Calculated properties

r2SCAN run on ordered TiCu2Ga0.5Al0.5 [P4/mmm] finished: volume = 13 Å³/atom
r²SCAN+rVV10 run on KBr2F8 [C2/m] finished: net moment = 0.0 μB/atom
r²SCAN+rVV10 run on KSn3Cl7 [C2/m] finished: electron density of states mass = 1.0 m_e, effective density of conduction states at 300 K = 2.6e+19 per cm³, distance to the next conduction band = 0.70 eV, hole mass = 1.5 m_e, hole density of states mass = 2.5 m_e, effective density of valence states at 300 K = 1e+20 per cm³
r2SCAN run on Ir2CrAl [I4/mmm] finished: sizes of spin moments (with spin-orbit coupling, Cr) = 2.48 μB
r²SCAN+rVV10 run on Au2S [P4/nmm] finished: permittivity at 633 nm (ε1) = 8.8, permittivity at 633 nm (ε2) = 7.8
r2SCAN run on Zr4Ni2In5 [P2/m] finished: reflectance (450 nm) = 50 %, reflectance (550 nm) = 52 %, reflectance (633 nm) = 53 %, reflectance (650 nm) = 54 %
r2SCAN run on CdGeTeO6 [P-31c] finished: electron mass (in the ab plane) = 0.28 m_e, electron mass (along c) = 0.34 m_e
r²SCAN+U run on BiMnF5 [C2/c] finished: nearest neighbours (Mn–F) = 2.12 Å, nearest neighbours (Bi–F) = 2.19 Å
r2SCAN run on NaSr2AcO4 [P2/m] finished: calculated band gap = 3.1 eV
r2SCAN run on Ca3AgIn12 [P4/mmm] finished: bulk modulus = 43 GPa
r2SCAN run on AgCu2F6 [P21/c] finished: elastic constant (C44) = 24.4 GPa, elastic constant (C55) = 22.1 GPa, elastic constant (C66) = 62.7 GPa, elastic constant (C15) = -12.9 GPa, elastic constant (C25) = -0.5 GPa, elastic constant (C35) = -6.3 GPa
r2SCAN run on RbTlCO3 [C2/m] finished: electron mass (along b) = 0.49 m_e, electron mass (at 6° from the normal to the bc plane) = 1.8 m_e, electron mass (at 6° from c) = 20 m_e